Within r²SCAN, for the best-conducting or the mean polarisation, LiMg$_2$In (space group P4/mmm) is found to have an energy of the lowest plasmon for the best-conducting or the mean polarisation of 11.20 eV.